First-principles data

Task: estimate the GW (G0W0@r²SCAN) result for Cu2GaBS4 (I-4).
Answer: computed lowest direct bandgap 3.14 eV, computed band gap including spin-orbit coupling 3.13 eV and computed minimum direct band gap with spin-orbit coupling 3.13 eV